We ran r2SCAN+rVV10 on KZr₂SbTe₂ [P-3m1] and found that its net magnetization is 0.0 μB per atom.
We ran r2SCAN on CuW₂O₆ (copper tungsten oxide) [R32] and found that its bulk modulus is 184 GPa.
We ran r2SCAN on Zn₃BeAlAsS₄ [C2] and found that its V/N is 19 A^3/atom.
We ran HSE06 on Sr₂TaO₃N [Immm] and found that its calculated direct band gap is 1.84 eV.